Computed values

According to DFT (LDA), WOSe [P-6m2] (remark: doubtful) has an elastic stiffness c44 of 12.83 GPa and a Hill-averaged Poisson ratio of 0.346. According to DFT (LDA), the (010) surface of InGa4P3As2 [Cm] (7.9 Å film) has an ionization potential of 5.3 eV. According to PET-MAD-S 1.6 (machine-learned potential), orthorhombic ordered Cd₀.₂₅Zn₀.₇₅S [Amm2] has an average volume per atom of 22 Å3/atom. According to DFT (PBEsol), tetragonal Mg₃F₂Br₄ [I4/mmm] has an average volume per atom of 25 Å3/atom.